We ran r²SCAN on an O atom (bonded to 2 In and 1 Ga; to 2 In and 2 Ga without the defect; 2.08 Å from the defect) at an O vacancy (charge +2; the missing O was bonded to 2 In and 1 Ga; nearest metals Ga at 2.1 Å, In at 2.5 Å, In at 2.5 Å, Ga at 2.6 Å and Ga at 3.3 Å) in amorphous InGaZnO4 (a-InGaZnO4) (remark: not checked against measurements; a learned potential made the glass; without the cell's charged background, about 0.2 eV higher per unit of positive charge; with the core hole its sign may differ) and found that its O 1s binding energy shift in the initial-state approximation, relative to the O mean in the pristine film is 0.35 eV and its initial-state O 1s core-level binding energy shift relative to the same atom in the defect-free structure is 0.16 eV.